First-principles data

## La2CuGe3 in P-6m2
DFT (r2SCAN) results
ρλ figure of merit along the worst transport axis: 124 ×10⁻¹⁶ Ω m²

## RbCe(CO3)2 in C2/c
r2SCAN+U results
electron eff. mass (14° off the (100) normal): 38 m₀